When the recoil ejection of Hf from the surface of hydroxylated monoclinic HfO2(-111), with 2.3 terminal OH and 2.3 bridging OH per nm², then modified (OH replaced by Cl: 3.1 per nm²) (kick along the outward normal to the Hf atom, which has 5 Hf-O and 2 Hf-Cl bonds to the surface and lies 1.83 Å below the highest atom, 1.31 nm² cell at 0 K, one trajectory after a recoil of 20.13 eV, the departing fragment being the kicked atoms with any ligands that hung on them, less any that have broken away) is calculated with r2SCAN molecular dynamics, the magnetic moment within the departing fragment's atomic spheres (at 11.8 fs) is 0.00 μB, the magnetic moment within the departing fragment's atomic spheres (at 23.8 fs) is 0.00 μB, the magnetic moment within the departing fragment's atomic spheres (at 37.3 fs) is 0.00 μB, the magnetic moment within the departing fragment's atomic spheres (at 53.8 fs) is 0.00 μB, the magnetic moment within the departing fragment's atomic spheres (at 74.8 fs) is 0.00 μB and the magnetic moment within the departing fragment's atomic spheres (at 104.8 fs) is 0.00 μB.